Computed values

Q: What does PBEsol give for the (111) surface of Ta2Co6B [Fm-3m] (12.7 Å film)?
A: The mean nearest-neighbour distance is 2.045 Å, the z_max − z_min of the slab's atomic positions is 10.59 Å and the shortest interatomic distance is 1.888 Å.

Q: What does PET-OMat-S (machine-learned potential) give for Hf9BiSi5 [Cmmm] (closely spaced dopants)?
A: The pair interaction energy (negative = attractive) is 0.121 eV.

Q: What does PBEsol give for Ti4Ta2MoWAl16 [Pm] (remark: doubtful: the cells may differ in a second way, such as a distortion that only some of them made, so their differences needn't come from the stated change)?
A: The DOS within ~0.4 eV of EF is 0.522 states/eV per atom and the mixing energy relative to Ti2TaMoAl8 and Ti2TaWAl8 in the Amm2 structure is -2.089 meV/atom.

Q: What does r²SCAN give for a neutral Ru vacancy (next to 3 Mo, 3 Ni and 6 Ru) in MoRu3Ni4 [Cm] (24-atom cell)?
A: The avg. 1NN radial relaxation around the defect (+ outward, − inward) is -0.041 Å and the maximum host-atom displacement is 0.174 Å.

Q: What does r²SCAN give for Ti3Ru4Al [Fmmm]?
A: The DOS within ~0.4 eV of EF is 0.418 states/eV per atom.

Q: What does PBEsol give for Ag5Sn [C2/m] (remark: without LO-TO splitting)?
A: The top zone-centre optical mode is 166 cm⁻¹.

Task: estimate the PET-OMat-S (machine-learned potential) result for V5GaAl2 [I4/mmm].
Answer: mean atomic volume 14.0 Å3/atom

Q: What does SG4 give for a (101)-oriented TaRu5Si4 surface [P4/mmm] (film thickness 5.7 Å) (remark: doubtful: it includes the strain energy of another functional's geometry)?
A: The surface energy γ is 3.02 J/m².

Task: estimate the HSE06 result for a neutral vanadium antisite on the copper site (2-fold site) in vesignieite BaH2Cu3V2O10 [C2/m] (supercell of 36 atoms) (remark: not the ground state; doubtful: differences from other cells or methods may come from unequal k-meshes, smearings or other settings).
Answer: maximum local spin moment 1.826 Bohr magnetons

Task: estimate the HSE06 result for a (001)-oriented Cu8Sn surface [I4/mmm] (film thickness 5.6 Å) (remark: doubtful).
Answer: WF 4.25 eV

Q: What does r2SCAN+D3(BJ) give for the (0001) surface of RhZn2Ga [P63/mmc] (11.9 Å film)?
A: The surface energy γ is 1.48 J/m².

Task: estimate the HSE06 result for a (11-20)-oriented TlMnSbI6 surface [P312] (film thickness 15.0 Å).
Answer: surface energy γ 0.08 J/m²